Simulation summary

MoPt2-type VNi2(001) surface, slab thickness = 11.4 Å
functional: PW91
DOS within ~0.2 eV of E_F: 1.256 states/eV per atom

Cd5HgSTe5 [P3m1], P substituting for Te (site 5 of 5), substituted fraction x = 1/15
functional: DFT-PBE
ΔE_sub: 1.5 eV

ordered Hf0.25Zr0.75O2(010) surface [Immm], slab thickness = 6.9 Å
functional: DFT-PBE
conduction band minimum below the vacuum level: 3.5 eV

Li2MgSi [P-43m], neutral Mg vacancy (next to 8 Li, 2 Mg and 4 Si), relative to the pure elements, supercell of 32 atoms
functional: PET-OMAD-S (machine-learned potential)
formation energy E_f: 0.6 eV

ordered W0.75Mo0.25S2 [Cm]
functional: r2SCAN+rVV10
remark: doubtful: it includes the strain energy of another functional's geometry
formation energy: -1.0 eV atom⁻¹

A15 V3Ir, Ni substituting for Ir, doped with 12.5% nickel
functional: DFT-PBEsol
DOS within ~0.4 eV of E_F: 0.881 states/eV per atom

Y3ScIn4Al4N12 [P3m1], neutral N vacancy (site 1 of 6), relative to the pure elements, supercell of 24 atoms
functional: DFT-PBEsol
formation energy E_f: 3.8 eV

epsilon-Ag3Sn(100) surface [Pmmn], slab thickness = 9.6 Å
functional: DFT-r2SCAN
surface formation energy: 0.7 J/m^2

β-copper tetraiodomercurate [I-42m]
functional: DFT-PBEsol
formation energy: -0.4 eV atom⁻¹

ordered Pt2Ge0.5Si0.5 [C2/m], neutral antisite Pt on the Si sublattice, relative to the pure elements, supercell of 24 atoms
functional: DFT-PBEsol
formation energy E_f: 3.7 eV

AsPI6 [R3]
functional: PBE+D3(BJ)
remark: doubtful
effective mass of electrons: 0.46 m_0

BaSrNb2O6 [P4/mmm], N substituting for O (site 3 of 3), 16.7% N
functional: revPBE
DOS within ~0.4 eV of E_F: 0.192 states/eV per atom

AlBN2, (11-20)-oriented film, t ≈ 7 Å, outermost N atoms replaced with As
functional: HSE06@PBE
theoretical band gap E_g: 2.4 eV

ordered Ga0.5Sc0.5N(11-20) surface [R3m], slab thickness = 9.9 Å
functional: DFT (LDA)
remark: doubtful: it includes the strain energy of another functional's geometry
surface formation energy: 1.7 J/m^2

Si3Ge2Sn [Cm]
functional: rSCAN
remark: doubtful: the gap is so narrow that the bands may be inverted
effective mass of electrons: 0.24 m_0

ordered In0.5Ga0.5As0.5Sb0.5(11-20) surface [P3m1], slab thickness = 8.6 Å
functional: PET-OMat-S (machine-learned potential)
surface formation energy: 0.2 J/m^2